* MnSn(10-11) surface [P6/mmm, hexagonal], film thickness 7.4 Å: optB86b-vdW magnetic moment per atom 1.41 μ_B/atom
* Fe7Co(110) surface [Fmmm, orthorhombic], film thickness 4.0 Å: r2SCAN magnetic moment per atom 2.80 μ_B/atom